{"compound": "rhombohedral Co₆ZrY", "space_group": "R3m, No. 160", "method": "r2SCAN meta-GGA", "enthalpy of formation [eV atom⁻¹]": -0.09}
{"compound": "ZrBe8Sn7As16", "space_group": "I-4", "method": "r2SCANh", "enthalpy of formation [eV atom⁻¹]": -0.28}
{"compound": "rhombohedral In₄CdP₄Se", "space_group": "R3m, No. 160", "method": "r2SCAN+rVV10", "enthalpy of formation [eV atom⁻¹]": -0.42}
{"compound": "langasite-type CNGS", "method": "r2SCAN meta-GGA", "enthalpy of formation [eV atom⁻¹]": -2.87}
{"compound": "orthorhombic CsSnI₃ (cesium tin iodide)", "space_group": "Pnma, No. 62", "method": "r2SCAN meta-GGA", "enthalpy of formation [eV atom⁻¹]": -1.07}
{"compound": "orthorhombic Nb₄C₂P", "space_group": "Cmcm, No. 63", "method": "r2SCAN meta-GGA", "enthalpy of formation [eV atom⁻¹]": -0.75}
{"compound": "tetragonal Co₅Si₂B", "space_group": "I4/mcm, No. 140", "method": "r2SCAN meta-GGA", "enthalpy of formation [eV atom⁻¹]": -0.29}
{"compound": "columbite-type cadmium metavanadate", "method": "r2SCAN+rVV10", "enthalpy of formation [eV atom⁻¹]": -2.33}
{"compound": "kyawthuite (bismuth antimonate)", "method": "r2SCAN+rVV10", "enthalpy of formation [eV atom⁻¹]": -1.58}
{"compound": "monoclinic Pb₅Zr₂Ti₃O₁₅ (PZT 40/60)", "space_group": "Cm, No. 8", "method": "r2SCAN meta-GGA", "enthalpy of formation [eV atom⁻¹]": -2.60}
{"compound": "orthorhombic NbCu₃Te₂S₂", "space_group": "Cmm2, No. 35", "method": "r2SCAN meta-GGA", "enthalpy of formation [eV atom⁻¹]": -0.54}
{"compound": "tetragonal BaICl (barium chloroiodide)", "space_group": "P4/nmm, No. 129", "method": "r2SCAN+rVV10", "enthalpy of formation [eV atom⁻¹]": -2.61}